First-principles data

Calculations on a Ba4Sb2O(001) (I4/mmm)/Cu2ZnSnS4(001) (I-4) stack, fit 2 with r2SCAN+rVV10 with HSE06 band edges yield a valence band discontinuity ΔEv (positive if higher in Ba4Sb2O) of 0.981 eV and a conduction band discontinuity ΔEc (positive if higher in Ba4Sb2O) of 0.607 eV.
With HSE06 + spin-orbit coupling, we obtain for In0.125Ga0.875As0.5625P0.4375/Al0.1875Ga0.8125As on GaAs(001) a conduction band discontinuity ΔEc (positive if higher in Al0.1875Ga0.8125As) of 0.0158 eV, a valence band discontinuity ΔEv (positive if higher in In0.125Ga0.875As0.5625P0.4375) of -0.0410 eV, a calculated band gap of In0.125Ga0.875As0.5625P0.4375 of 1.56 eV and a calculated band gap of Al0.1875Ga0.8125As of 1.53 eV.